First-principles data

## 29.8In2O3·22.9Ga2O3·29ZnO·18.3SnO2 glass
r2SCAN results
remark: a learned potential made the glass
static dielectric constant: 15.389

## Ge20Sb38Te23Se19 glass
r2SCAN results
remark: a learned potential made the glass
static dielectric constant: 32.153

## amorphous Sn65Zn22W13 oxide
r2SCAN results
remark: a learned potential made the glass
static dielectric constant: 15.060

## 61Al2O3·39B2O3 glass
r2SCAN results
remark: a learned potential made the glass
static dielectric constant: 6.431

## amorphous As33Se67
r2SCAN results
remark: a learned potential made the glass
static dielectric constant: 10.002

## amorphous Zn38Sn37In25 oxide
r2SCAN results
remark: a learned potential made the glass
static dielectric constant: 15.794

## 59.1HfO2·23.8SiO2·13.5TiO2·3.6Al2O3 glass
r2SCAN results
remark: a learned potential made the glass
static dielectric constant: 14.207

## 69.3ZnO·30.7In2O3 glass
r2SCAN results
remark: a learned potential made the glass
static dielectric constant: 14.412

## Si0.82Y0.12Al0.06O0.657N0.836 glass
r2SCAN results
remark: a learned potential made the glass
static dielectric constant: 9.115

## amorphous Ge30Te57Se13
r2SCAN results
remark: a learned potential made the glass
static dielectric constant: 22.546

## amorphous Si70B15La15 oxide
r2SCAN results
remark: a learned potential made the glass
static dielectric constant: 6.305

## amorphous Si64Al21B15 oxynitride with 47% N
r2SCAN results
remark: a learned potential made the glass
static dielectric constant: 6.096